Calculated properties

KU2Se6 (Immm) was studied in GGA-PBE, where its density equals 6.61 g/cm³, its energy above competing phases equals -29 meV/atom, its cohesive energy equals 4.32 eV/atom and its states at Fermi level equals 1.21 per eV per atom.
Within r²SCAN+U, Tl2MnF6 (F-43m) is found to have an energy of formation of -2.32 eV per atom.
Within optB86b-vdW, WO2Br2 (Cc) is found to have a volume of 22.5 Å³ per atom.
Within r²SCAN, Rb2RuBr6 (I4/mmm) is found to have a net moment of 0.00 μB per atom.